Calculated properties

Q: What does r2SCAN give for the Al-S pair (Al on Ru's site and S on Ru's site) in Ru in No. 194 (96-site supercell, 3.08 Å apart, on lattice sites 2.65 Å apart, sharing 2 host neighbours) (remark: this method missed its lab check on indium's pairs in Cu and Ag; the interaction reaches far, so further shells and periodic images may matter)?
A: The binding energy (positive for attraction) is 0.296 eV.